[HSE] rutile GeO2, Ru dopant on a Ge site (Ru_Ge), in its lowest form at each charge (remark: not checked against measurements): relaxation volume of the defect with charge +1, electron chemical potential at the VBM = 4.2 Å^3, relaxation volume (charge state +1, electron reservoir at the CBM) = 12.7 Å^3
[GGA-PBEsol] TiO2 with a rutile-type crystal structure, (111) film strained 50% of the way to the lattice of MoO2, space group C2/c (remark: not checked against measurements): calculated VBM–CBM gap = 1.96 eV
[r2SCAN+rVV10] freestanding (010)-oriented brookite (Pbca) TiO2 film 6 cation layers thick, indexed on a 9.2 × 5.4 × 5.1 Å cell, bare (remark: not checked against measurements): mean Bader charge of the cations in cation layer 1, counted inward from the surface and averaged over the two faces = 2.26 e, mean Bader charge of the cations in cation layer 2, counted inward from the surface and averaged over the two faces = 2.33 e, mean Bader charge of the cations in cation layer 3, counted inward from the surface and averaged over the two faces = 2.34 e
[transition-state theory on ωB97M-V//r2SCAN+rVV10] hydroxylated monoclinic ZrO2(-111), with 4.5 bridging OH per nm², reaction O-[C5H13O2Si]* + Ru(EtCp)2 → O-Ru(EtCp)* + [C5H13O2Si]EtCp* (Ru(EtCp)2 = bis(ethylcyclopentadienyl)ruthenium) at a full inhibitor layer of trimethoxy(propyl)silane (bound by Si(nPr)(OMe)3 + H* → SiC5H13O2* + CH4O; 2.3 per nm²), less one molecule per cell,, 1.33 nm² cell, gas at 10 Pa (remark: not checked against measurements; with estimated vibrations): log10[k(250 °C)/s⁻¹] for the adsorbed precursor state reacting = -28.2